La2AlInO6 in R-3
functional: PBEsol
remark: doubtful: the cell and its end members may not have kept one structure
LaAlO₃–LaInO₃ mixing energy (R-3c endmembers as reference): 23.91 meV/atom